Computed values

Within a collision-limit estimate on CCSD(T)//PBE0-D3(BJ), the gas-phase reaction Sc(OtBu)3 → Sc(OtBu)2 + OtBu (remark: not checked against measurements) is found to have a log10 of an upper bound on the high-pressure rate constant in s⁻¹ (200 °C) of -36.4, a log10 of an upper bound on the high-pressure rate constant in s⁻¹ (300 °C) of -26.7 and a log10 of an upper bound on the high-pressure rate constant in s⁻¹ (400 °C) of -19.9.

Within r2SCAN, an O atom (bonded to 4 In at 2.01 to 2.42 Å) in non-crystalline In2O3 (non-defective cell, melt-quench realization 4) (remark: such values missed their lab check; a learned potential made the glass) is found to have a quadrupole coupling C_Q of ¹⁷O of 2.33 MHz and a field-gradient asymmetry η of 0.79.

Ni in an interstitial position in silicon-I (neutral, defect concentration 1 × 10²⁰ cm⁻³) was studied in HSE06 (partly with r2SCAN force constants) + T-matrix and Boltzmann transport (remark: the same calculation in r2SCAN missed its lab check; rough, as an atom is too loosely held to be harmonic), where its lattice thermal conductivity at 200 K equals 114 W/(m K), its lattice thermal conductivity at 400 K equals 64.8 W/(m K) and its lattice thermal conductivity at 600 K equals 46.4 W/(m K).

the ruthenium–tin neutral-atom pair in isolation (lowest-energy electronic state found) was studied in scalar-relativistic r2SCAN, where its highest occupied orbital energy (0.35 Å apart) equals -5.14 eV, its highest occupied orbital energy (0.4 Å apart) equals -4.93 eV, its highest occupied orbital energy (0.45 Å apart) equals -4.25 eV, its highest occupied orbital energy (0.5 Å apart) equals -5.54 eV, its highest occupied orbital energy (0.6 Å apart) equals -3.53 eV and its highest occupied orbital energy (0.7 Å apart) equals -4.77 eV.